Calculated properties

We ran r2SCAN+rVV10 on F8Sb2Sn (C2/m, No. 12) and found that its avg. Bader charge (Sn) is 1.70 e, its avg. Bader charge (Sb) is 2.26 e and its avg. Bader charge (F) is -0.78 e.